crystal & space group & case & method & result \\
\hline
TlFeBr$_{2}$F & I4/mmm, #139 & - & r2SCAN meta-GGA & theoretical smallest direct band-gap energy E$_{g}$,dir 0.84 eV \\
KCuC$_{2}$ & P4$_{2}$/mmc, #131 & - & HSE06 hybrid DFT & theoretical smallest direct band-gap energy E$_{g}$,dir 3.09 eV \\
CsB2F7 & Pc & - & r2SCAN0 & theoretical smallest direct band-gap energy E$_{g}$,dir 11.64 eV; D$_{calc}$ 2.86 g/cm³; energy relative to the most stable decomposition products -5 meV/atom \\
Ta$_{2}$FePtSn$_{2}$ & R3m, #160 & non-spin-polarized & r2SCAN meta-GGA & theoretical smallest direct band-gap energy E$_{g}$,dir 1.04 eV \\